## Pbcn Rh2O3(100) on Cmc21 Zn2PN3(100)
r²SCAN+rVV10 results
work of interfacial separation: 3.08 J/m^2
shortest nearest-neighbor distance across the interface: 1.96 Å
interface dipole: 0.75 eV

## I4/mmm NbPd3(112) on P63/mmc WS2(0001)
r²SCAN+rVV10 results
remark: this method failed a lab check: work of separation
work of interfacial separation: 1.02 J/m^2